free film of body-centred tetragonal (P42/mnm) GaN, bare, considering only bulk and surface energies | LDA on r²SCAN+rVV10 geometries (remark: the same calculation in r2SCAN+rVV10 missed its lab check; rough under about 2 nm) | thickness below which it is more stable than the wurtzite (P63mc) phase (at that phase's density): 1.3 nm